Simulation summary

A surface Mg atom (bonded to 5 O, and to Cl of the adsorbate; 0.3 Å above the adsorbate-free surface's top heavy atom) beside reacted SiMe3Cl (split into C3H9Si (on O) and Cl (on Mg)) on bare MgO (100) substrate (coverage 0.71 per nm²) was studied in HSE06 ΔSCF on r2SCAN+rVV10 geometries (remark: its lab check passed, but had no case like this; other products may be lower), where its E_B(Mg 2p3/2) − E_B(substrate Mg 2p3/2) equals 0.31 eV.